(101)-oriented alpha-cristobalite SiO2 with 4.9 Q3 Si-OH surface sites per nm², band of the bend of OH bonded to Hf and Si (mixed with the Si-O stretch of O bonded to Hf and Si; one mode per cell) at the reacting site before the step O-HfCl(OH)2* + H2O → O-Hf(OH)3* + HCl (earlier: HfCl4 binds at O-H and loses Cl as HCl, then H2O replaces the grafted group's Cl with OH, releasing HCl (twice)), cell area 1.6 nm² / r2SCAN+rVV10 (remark: such values missed their lab check in r2SCAN+rVV10) / harmonic frequency ω: 1012 cm⁻¹